At the r²SCAN level, monoclinic Sr3Sc3Sb4 (space group #10) shows a ΔEf of -1.07 eV per atom. At the r²SCAN level, orthorhombic MoGaAs (space group #43) shows a ΔEf of -0.09 eV per atom.